DFT results

Ni4Pt2FeMn (P-4m2), 1 + 1 superlattice
functional: PBEsol
enthalpy of formation: -0.15 eV/atom

SnPb3Se2Te2 (Cm)
functional: TM
remark: doubtful: it includes the strain energy of another functional's geometry
enthalpy of formation: -0.43 eV/atom

TaIr (P4/mmm)
functional: SOGGA
enthalpy of formation: -0.59 eV/atom

CaC2-type barium peroxide
functional: r²SCAN
enthalpy of formation: -2.14 eV/atom
observed: formation enthalpy = -151 kcal/mol, or -2.183 eV/atom

germanium diselenide (P21/c)
functional: MACE-MPA-0+D3(BJ) (machine-learned potential)
enthalpy of formation: -0.26 eV/atom
observed: GeSe2 (phase not stated): formation enthalpy = -93.2 kJ/mol (single crystal, 298.15 K, mean of two discrepant calorimetric methods, uncertainty 12 kJ/mol, fluorine combustion)

TiRbKCl5 (Pmmm), 1 + 1 superlattice
functional: MACE-MPA-0 (machine-learned potential)
enthalpy of formation: -1.92 eV/atom

PdAl (Pnma)
functional: MACE-MPA-0 (machine-learned potential)
enthalpy of formation: -0.81 eV/atom
observed: PdAl (phase not stated): formation enthalpy = -180 kJ/mol, or -0.95 eV/atom

Al2In2PNSb2 (P-4m2), 2 + 2 superlattice
functional: PET-OMat-S (machine-learned potential)
enthalpy of formation: -0.05 eV/atom

PdNi3 (P63/mmc)
functional: r²SCAN
enthalpy of formation: 0.07 eV/atom

GaInCr8 (P4/n), 2 + 2 superlattice
functional: r²SCAN
enthalpy of formation: 0.36 eV/atom

InScO3 (R3c)
functional: MACE-MPA-0 (machine-learned potential)
enthalpy of formation: -2.68 eV/atom

TaNbCo4 (F-43m), 1 + 1 superlattice
functional: TM
enthalpy of formation: -0.18 eV/atom

TaMoVCrC2 (Pm), 2 + 2 superlattice
functional: OFR2
remark: doubtful: it includes the strain energy of another functional's geometry
enthalpy of formation: -0.35 eV/atom

TiBrClI2 (Cmmm), 1 + 1 superlattice
functional: rev-vdW-DF2
enthalpy of formation: -1.31 eV/atom

Zr4RhAg (Cmmm)
functional: mBEEF
remark: doubtful: it includes the strain energy of another functional's geometry
enthalpy of formation: -0.37 eV/atom

Ga4LaMg (F-43m)
functional: r²SCAN
enthalpy of formation: -0.29 eV/atom

MgIrRuCoC (Pmm2), 4 + 4 superlattice
functional: HSE06
remark: doubtful: it includes the strain energy of another functional's geometry
enthalpy of formation: 0.02 eV/atom

AlPtCoTi (Pmma)
functional: r²SCAN
enthalpy of formation: -0.64 eV/atom

CuPd2La2 (Cmmm)
functional: PET-OMat-S (machine-learned potential)
enthalpy of formation: -0.60 eV/atom

VZnCd2 (P4/mmm)
functional: PET-OMat-S (machine-learned potential)
enthalpy of formation: 0.20 eV/atom

CoIrSc2 (Fm-3m)
functional: HSE06
enthalpy of formation: -0.92 eV/atom

TaAsP (Cm)
functional: HSE06
enthalpy of formation: -0.70 eV/atom

Ni2Co2PtHf (P-4m2), 2 + 2 superlattice
functional: PBEsol
enthalpy of formation: -0.44 eV/atom

NiPt2MnFe2 (P4mm)
functional: MACE-MPA-0 (machine-learned potential)
remark: not the ground state
enthalpy of formation: -0.17 eV/atom

EuFCl (P4/nmm)
functional: PBEsol
enthalpy of formation: -3.18 eV/atom

MoSi2-type AlAu2 (I4/mmm)
functional: r²SCAN
enthalpy of formation: -0.31 eV/atom
observed: AlAu2 (γ): formation enthalpy = -0.3617 eV/atom

Cd6YLa (P4/nmm), 2 + 2 superlattice
functional: HSE06
enthalpy of formation: -0.35 eV/atom

Ge2AsP (Amm2), 1 + 1 superlattice
functional: PET-OMat-S (machine-learned potential)
enthalpy of formation: 0.08 eV/atom

RhCaO (P42/mmc)
functional: SevenNet-l3i5 (machine-learned potential)
enthalpy of formation: -1.13 eV/atom

Ta2LiNaO6 (R3), 1 + 1 superlattice
functional: HSE06
enthalpy of formation: -2.75 eV/atom

NiRhSrSb2 (P4/nmm)
functional: mBEEF
remark: doubtful: it includes the strain energy of another functional's geometry
enthalpy of formation: -0.74 eV/atom

Co3Ni (P4/mmm)
functional: HSE06
remark: doubtful: it includes the strain energy of another functional's geometry
enthalpy of formation: -0.10 eV/atom